Calculated properties

Task: estimate the r2SCAN+rVV10 result for the (010) surface of GaAsSe3 [Cmc21].
Answer: surface energy per unit area 0.15 J/m²

Task: estimate the r²SCAN result for the (021) surface of InSnZr [No. 63].
Answer: surface energy per unit area 1.16 J/m²

Task: estimate the r²SCAN result for the (121) surface of Fe6GeB2 [Immm].
Answer: surface energy per unit area 2.01 J/m²

Task: estimate the r²SCAN result for the (211) surface of Ba4Cu3GdO9 [No. 223].
Answer: surface energy per unit area 1.09 J/m²

Task: estimate the r2SCAN+rVV10 result for the (01-12) surface of RbSrCl3 [R-3].
Answer: surface energy per unit area 0.26 J/m²

Task: estimate the r²SCAN result for the (001) surface of beta-K2SO4-type Ba2O4Si.
Answer: surface energy per unit area 0.65 J/m²

Q: What does r²SCAN give for the (10-12) surface of HfAuGa [P-6m2]?
A: The surface energy per unit area is 1.66 J/m².

Q: What does r2SCAN+rVV10 give for the (100) surface of chalcopyrite As2CdSn?
A: The surface energy per unit area is 0.73 J/m².

Q: What does r²SCAN give for the (101) surface of aragonite-type CO3Sr?
A: The surface energy per unit area is 0.53 J/m².

Q: What does r²SCAN give for the (131) surface of Al3Zr2 [No. 43]?
A: The surface energy per unit area is 1.94 J/m².

Task: estimate the r²SCAN result for the (110) surface of Ga2SiS [I-42d].
Answer: surface energy per unit area 0.76 J/m²

Q: What does r2SCAN+rVV10 give for the (320) surface of orthorhombic ZnSnN2 [Pna21] (remark: may be polar)?
A: The surface energy per unit area is 1.91 J/m².

Task: estimate the r2SCAN+rVV10 result for the (001) surface of Cu2Te3 [No. 12].
Answer: surface energy per unit area 0.34 J/m²

Task: estimate the r²SCAN result for the (10-11) surface of NbNi9Sc2 [No. 194] (without spin polarization).
Answer: surface energy per unit area 2.38 J/m²

Task: estimate the PBEsol result for the (331) surface of magnesiochromite (Cr2MgO4).
Answer: surface energy per unit area 1.88 J/m²

Task: estimate the r²SCAN result for the (110) surface of A15 SnTa3.
Answer: surface energy per unit area 2.22 J/m²

Task: estimate the r2SCAN+rVV10 result for the (102) surface of CuHgTe2 [No. 122].
Answer: surface energy per unit area 0.44 J/m²

Task: estimate the r2SCAN+rVV10 result for the (001) surface of InSbSe [No. 62].
Answer: surface energy per unit area 0.17 J/m²

Q: What does r2SCAN+rVV10 give for the (110) surface of AgCu2SbTe4 [No. 121]?
A: The surface energy per unit area is 0.40 J/m².

Q: What does r2SCAN+rVV10 give for the (100) surface of SiAsS [C2/m]?
A: The surface energy per unit area is 0.16 J/m².

Q: What does r2SCAN+rVV10 give for the (11-23) surface of Cd4ZnTe5 [R3m]?
A: The surface energy per unit area is 0.44 J/m².

Q: What does r²SCAN give for the (001) surface of ScCuAl [Amm2]?
A: The surface energy per unit area is 1.62 J/m².

Task: estimate the r2SCAN+rVV10 result for the (11-26) surface of AgGaO8Se2 [No. 148] (remark: perhaps lowered by a distortion).
Answer: surface energy per unit area 0.57 J/m²

Task: estimate the r²SCAN result for the (101) surface of CuAl2-type Ta2Ni [I4/mcm] (no spin).
Answer: surface energy per unit area 3.00 J/m²